We ran DFT-HSE06 on the point defect Se(N) in wurtzite AlN (defect charge of +1) and found that its Se-Al bond length (3 nearest Al atoms) is 2.25 Å, its k_stretch(Se–Al) for the 3 nearest Al atoms is 11.7 eV/Å², its d(Se–Al) for the 4th nearest Al atom is 2.33 Å and its bond-stretching force constant k between Se and its 4th closest Al atom is 7.7 eV/Å².